* SnPtSe$_{4}$ in P2/m, In$_\text{Sn}$, 1 in 4: rev-vdW-DF2 substitution energy 0.07 eV
* PdSeS in P2$_{1}$/c, Br$_\text{Se}$, 1 in 8: GGA-PBE (remark: doubtful: it relaxed to a cell whose proportions differ from the given one's by over 8%) substitution energy 0.26 eV
* beta-BiI, Br$_\text{I}$ (site 1 of 2), 1 in 12: PET-OMAD-S+D3(BJ) (machine-learned potential) substitution energy -0.14 eV
* stannite Cu$_{2}$HgSiTe$_{4}$ in I-42m, Ga$_\text{Si}$, 1 in 4: r²SCAN substitution energy -0.75 eV
* TaNbCN in P3m1, Pb$_\text{Ta}$, 1 in 9: GGA-PBE substitution energy 6.76 eV
* Ti$_{6}$CN$_{5}$ in P-1, F$_\text{N}$ (site 1 of 3), 1 in 10: r²SCAN substitution energy -0.22 eV
* La$_{2}$Ti$_{2}$O$_{7}$ pyrochlore, Nb$_\text{Ti}$, 1 in 8: GGA-PBEsol (remark: doubtful) substitution energy 1.58 eV
* InSb in P3m1, Pb substituting for In, 1 in 18: MACE-MPA-0+D3(BJ) (machine-learned potential) substitution energy 0.73 eV
* Li2TaNbO6 in R-3, Hf substituting for Ta, 1 in 4: optB88-vdW (remark: doubtful: it includes the strain energy of another functional's geometry) substitution energy 1.10 eV
* In4N3P in P-43m, Si substituting for P, 1 in 4: LDA (remark: doubtful: it includes the strain energy of another functional's geometry) substitution energy 2.37 eV
* Zr$_{2}$CN in R-3m, O$_\text{C}$, 1 in 7: SevenNet-0 (machine-learned potential) substitution energy -3.38 eV
* Ti$_{3}$NbAl$_{2}$C$_{2}$ in P3m1, N$_\text{C}$ (next to 3 Nb and 3 Ti), 1 in 8: GGA-PBE substitution energy -1.40 eV
* D023 HfAl$_{3}$, Sc$_\text{Hf}$, 1 in 10: r²SCAN+SOC (remark: doubtful: it includes the strain energy of another functional's geometry) substitution energy -0.11 eV
* InAlN2 in P3m1, Si substituting for N (next to 3 Al and 1 In), 1 in 18: MACE-MPA-0+D3(BJ) (machine-learned potential) substitution energy 3.69 eV
* TiAsCl in P3m1, Sc$_\text{Ti}$, under -1% of biaxial strain in the (0001) plane, 1 in 9: MACE-MPA-0 (machine-learned potential) (remark: doubtful: it includes the strain energy of another functional's geometry) substitution energy -0.89 eV
* 2H-SiGe, Bi$_\text{Ge}$, 1 in 18: GGA-PBEsol substitution energy 1.51 eV
* GaAlN$_{2}$ in R3m, Mg$_\text{Al}$, 1 in 7: GGA-PBEsol substitution energy 3.14 eV
* TaSiC$_{2}$ in P3m1, Sb$_\text{Ta}$ (site 1 of 2), 1 in 8: RPBE (remark: doubtful: it includes the strain energy of another functional's geometry) substitution energy 3.62 eV
* AlB2-type YB$_{2}$ in P6/mmm, Cl$_\text{B}$, under -1% of biaxial strain in the (0001) plane, 1 in 16: MACE-MPA-0 (machine-learned potential) substitution energy 2.33 eV
* InAl$_{3}$AsSb$_{3}$ in R3m, Zn$_\text{In}$, 1 in 4: vdW-DF2 (remark: doubtful: it includes the strain energy of another functional's geometry) substitution energy -0.08 eV
* Pd$_{6}$GeSi$_{2}$ in P3, Bi$_\text{Si}$ (site 1 of 2), 1 in 6: revPBE (remark: doubtful: it includes the strain energy of another functional's geometry) substitution energy 1.80 eV
* YSc$_{2}$AlN$_{4}$ in P2/m, Sr$_\text{Y}$, 1 in 4: GGA-PBEsol substitution energy 4.57 eV
* Si$_{5}$C$_{2}$Ge$_{3}$ in Cm, B$_\text{C}$ (site 1 of 2), 1 in 6: optB88-vdW (remark: doubtful: it includes the strain energy of another functional's geometry) substitution energy -1.53 eV
* In$_{6}$TeSe$_{3}$S$_{2}$, Bi$_\text{S}$ in a sheet, 1 in 6: MACE-MPA-0+D3(BJ) (machine-learned potential) substitution energy 1.83 eV
* Ga$_{4}$Te$_{3}$Se in P3m1, Br$_\text{Te}$ (site 2 of 3), 1 in 12: vdW-DF-cx (remark: doubtful: it includes the strain energy of another functional's geometry) substitution energy -0.11 eV
* Zr$_{4}$Al$_{2}$CN in P-3m1, B$_\text{C}$, 1 in 4: MACE-MPA-0 (machine-learned potential) substitution energy 0.98 eV
* RuPt in R-3m, Ag$_\text{Ru}$, under +1% of biaxial strain in the (0001) plane ({111} on the underlying cubic axes), 1 in 16: vdW-DF-cx (remark: doubtful: it includes the strain energy of another functional's geometry) substitution energy 0.40 eV
* 1T-TiSe$_{2}$, Ta$_\text{Ti}$, under -3.6% of biaxial strain in the (0001) plane, 1 in 9: MACE-MPA-0 (machine-learned potential) (remark: doubtful: it includes the strain energy of another functional's geometry) substitution energy 0.66 eV
* InTe, Sn$_\text{In}$ in a sheet, 1 in 18: PET-OMat-S (machine-learned potential) substitution energy 0.54 eV
* Ga2AlAs3 in P3m1, Se substituting for As (next to 3 Al and 1 Ga), 1 in 12: MACE-MPA-0 (machine-learned potential) substitution energy -0.21 eV
* GaBNSb in R3m, Si$_\text{B}$, 1 in 7: rev-vdW-DF2 (remark: doubtful) substitution energy 1.11 eV
* CdAl2SO3 in R-3m, In substituting for Cd, 1 in 4: PET-OMat-S (machine-learned potential) substitution energy 0.20 eV